Calculated properties

Calculations on a neutral O vacancy in NiGe(OH)6 (space group P21) with r2SCAN+U yield a ΔM_tot per vacancy of 0.00 μB.

Calculations on a neutral Te vacancy in Ba3Ge2Si2Te (space group Cm) with r2SCAN+rVV10 yield a ΔM_tot per vacancy of 0.00 μB.

Calculations on neutral Vac_Bi in Bi4MgS7 (space group C2/m, monoclinic) with r2SCAN+rVV10 yield a ΔM_tot per vacancy of 1 μB.

With r2SCAN+rVV10, we obtain for neutral Vac_Se in YCdAsSe (space group C2/m, monoclinic) a ΔM_tot per vacancy of 0.00 μB.